First-principles data

Sc2Te3 (C2/c), (010) surface, 18.3 Å film | SevenNet-l3i5 (machine-learned potential) | surface energy 0.26 J/m^2
V₄MgO₁₀ (P-1), substitutional tungsten on the vanadium site (4-fold site), 1 out of 8 | r2SCAN0 (remark: doubtful) | calculated largest energy gap near the Fermi level 3.210 eV